Computed values

r²SCAN+rVV10 predicts that a free-standing (001) film of 6 cation layers cut from monoclinic (P21/c) HfO2 (2×1 cell, bare, doped with 1 Si for Hf per 53 Å² cell, dopants in the second cation layer) (remark: this method missed its lab check) has a segregation energy from the film's middle (negative if favorable) of -0.422 eV per Si.